Simulation summary

crystal & space group & functional & enthalpy of formation [eV/atom] \\
\hline
FeGe3Mn2 & Cmmm & DFT (r2SCAN) & -0.08 \\